* tetragonal Mg$_{4}$Ag$_{5}$In (P4/mmm): r2SCAN meta-GGA unscreened Drude plasma frequency ħω_p 7.29 eV, lowest unscreened intraband plasma energy over electric-field directions 6.56 eV, energy of the lowest-lying plasmon 8.64 eV, −Re(ε)/Im(ε) at a wavelength of 633 nm 0.81, total solar absorptance of an opaque surface 20 %, visible light transmittance of a 10 nm film 19 %
* orthorhombic SrCa$_{5}$Mg$_{6}$ (Cmmm): r2SCAN meta-GGA unscreened Drude plasma frequency ħω_p 5.03 eV, lowest unscreened intraband plasma energy over electric-field directions 4.79 eV, energy of the lowest-lying plasmon 9.61 eV, −Re(ε)/Im(ε) at a wavelength of 633 nm 0.60, total solar absorptance of an opaque surface 31 %, visible light transmittance of a 10 nm film 40 %